Simulation summary

DFT-r2SCAN run on substitutional Zr on the Ni site at the NiGe(010)/Ge(001) interface, sheet concentration of 1.55×10¹⁴ atoms/cm² (remark: another sort of site lies lower; a lone dopant may differ; an idealized interface; this method failed its lab check) finished: segregation energy from bulk NiGe = -1.40 eV
r2SCAN+rVV10 run on Pm-3m ScAl3(100) on F-43m SiC(110) finished: d_min (film–substrate) = 2.00 angstrom, interfacial dipole = -0.62 eV
r2SCAN+rVV10 run on face-centered cubic Pd(111)/tetragonal AgInSe₂(101) stack finished: d_min (film–substrate) = 2.36 angstrom, interfacial dipole = 0.21 eV
r2SCAN+rVV10 with HSE06 band edges run on tetragonal Sn(100)/orthorhombic AlInN₂(100) [wurtzite (11-20)] interface (remark: this method failed a lab check: a barrier's change between two metals on one substrate) finished: Schottky barrier Φn = 0.45 eV, Schottky barrier Φp = 2.07 eV
r2SCAN+rVV10 run on Fe2P-type Pd₂Si(0001)/6H SiC(0001)B stack finished: d_min (film–substrate) = 1.89 angstrom, interfacial dipole = -1.29 eV
r2SCAN+rVV10 run on 1L-PtS₂/1L-ZrS₂ finished: interlayer binding energy per unit area = 14.22 meV Å⁻², interlayer distance d = 3.297 angstrom, interfacial dipole = -0.042 eV
r2SCAN with HSE06 band edges run on MoSi₂ on In₂AsP(001) (remark: this method failed a lab check: a barrier's change between two contacts on one III–V crystal; this method failed a lab check: a barrier's change between two nitrides or other such compounds on Si or Ge) finished: Schottky barrier Φn = -0.03 eV, Schottky barrier Φp = 0.79 eV
r2SCAN+rVV10 run on cubic YH₂(111)/rhombohedral Al₂O₃(0001) stack finished: d_min (film–substrate) = 1.75 angstrom, interfacial dipole = -0.22 eV
r2SCAN+rVV10 run on full-Heusler Co₂FeAl(100)/defect chalcopyrite ZnAl₂Se₄(100) stack (remark: this method failed a lab check: work of separation) finished: work of separation = 1.68 J/m^2
DFT-r2SCAN run on largely disordered Re₃Y/Al₂O₃, interfacial oxygen 2 nm⁻² (remark: a learned potential made the glass) finished: separated-electrode WF = 3.170 eV, unrelaxed work of separation = 3.856 J/m^2
r2SCAN+rVV10 run on P63mc PbI2(0001) [4H polytype] on P42/mnm MnO2(101) finished: work of separation = 0.24 J/m^2, d_min (film–substrate) = 3.32 angstrom, interfacial dipole = -0.28 eV
HSE06+SOC run on interface of GaAs with ZnSSe (75% Se), (110) orientation, at the in-plane lattice constant of GaAs finished: VBO (first layer relative to the second layer) = 1.022 eV, computed energy gap of the first layer = 1.304 eV, computed energy gap of the second layer = 2.367 eV
r2SCAN+rVV10 with HSE06 band edges run on tetragonal Mo₂N(101)/layered LiNbO₂(0001) interface (remark: this method failed a lab check: a barrier's change between two metals on one substrate) finished: Schottky barrier Φn = 1.38 eV, Schottky barrier Φp = 0.97 eV
r2SCAN+rVV10 run on zinc-blende BN(110)/polar orthorhombic ZrO₂(110) stack finished: work of separation = 2.49 J/m^2, d_min (film–substrate) = 1.53 angstrom, interfacial dipole = 3.30 eV
r2SCAN+rVV10 run on cubic NiAl(111)/monoclinic Zn₃Mo₂O₉(001) stack finished: d_min (film–substrate) = 1.79 angstrom, interfacial dipole = -0.02 eV
r2SCAN+rVV10 run on tetragonal AlGaAs₂(100) [zincblende (110)]/zircon-type NbBO₄(100) stack finished: work of separation = 1.56 J/m^2, d_min (film–substrate) = 1.79 angstrom, interfacial dipole = -0.06 eV